Formula & Symmetry & Case & Functional & Result \\
\hline
Σ59 (553)[1-10] symmetric tilt grain boundary in rock-salt TiC & - & - & r²SCAN & min. C-C interatomic distance, d$_{min}$ 1.36 Å; shortest C–Ti interatomic distance 2.01 Å; min. Ti-Ti interatomic distance, d$_{min}$ 2.59 Å \\
the (10-14) twin boundary in WC-type WC & - & - & r²SCAN & min. C-C interatomic distance, d$_{min}$ 1.47 Å; shortest C–W interatomic distance 2.07 Å; min. W-W interatomic distance, d$_{min}$ 2.58 Å \\
Σ21 (4-21)[11-2] symmetric tilt grain boundary in rock-salt TaC & - & - & r²SCAN & min. C-C interatomic distance, d$_{min}$ 1.52 Å; shortest C–Ta interatomic distance 2.03 Å; min. Ta-Ta interatomic distance, d$_{min}$ 2.57 Å \\
C & Fd-3m & under a constant hydrostatic pressure of 4 GPa, in tension along [111], other stresses relaxed, stress and strain counted from the hydrostatic state & r²SCAN & shortest interatomic distance d(C–C) at the highest stress for pairs that were neighbours before straining 1.53 Å; largest separation of initially neighboring carbon atoms at the highest stress reached 1.78 Å \\
W2C & Pbcn & - & rev-vdW-DF2 & d$_{min}$(C-C) 2.997 Å; minimum C-W distance 2.110 Å; d$_{min}$(W-W) 2.875 Å \\